Computed values

r2SCAN+U gives RhVOF4 [No. 2] a cell volume per atom of 12.4 A^3/atom.

hybrid DFT (HSE06) gives Cs3Ag3Bi2 [C2/m] a theoretical lowest direct bandgap of 1.58 eV and a theoretical E_gap with SO coupling of 1.22 eV.

DFT (r2SCAN) gives Cu3Fe3Se8 [R-3m] a cell volume per atom of 19.4 A^3/atom.

hybrid DFT (HSE06) gives V3O4 [No. 109] a magnetic moment per atom of 0.00 Bohr magnetons per atom.

DFT (r2SCAN) predicts that CuSi2N3 [No. 36] has a cell volume per atom of 9.9 A^3/atom.

r2SCAN+U+rVV10 gives Ga3TiO6 [P-1] a magnetic moment per atom of 0.00 Bohr magnetons per atom.

r2SCAN+U gives AlVO2(BO3) [Pmma] (remark: the magnetic order is undecided) a maximum atomic magnetic moment μ_max of 0.80 μB, a μ0M of 0.14 T and a lowest energy among non-FM spin configurations, referenced to FM of 0.0 meV per magnetic atom.

DFT (r2SCAN) predicts that NaSbF6 [No. 148] has a G of 10 GPa and an E of 21 GPa.

r2SCAN+rVV10 gives the (114) facet of LiAgFe2Te4 [No. 82] (remark: may be polar) a specific surface energy of 0.47 J/m².

DFT (r2SCAN) gives LaV3SiBi [No. 25] a ρ of 7.04 g cm⁻³, a decomposition energy (negative if stable) of 186 meV per atom, a cohesion energy of 4.74 eV atom⁻¹ and a density of states at the Fermi energy of 0.58 per eV per atom.

r2SCAN+rVV10 gives BaY2WTe6 [No. 11] a magnetic moment per atom of 0.00 Bohr magnetons per atom.

hybrid DFT (HSE06) gives Be4SiP4 [No. 186] a theoretical band-gap energy of 0.13 eV.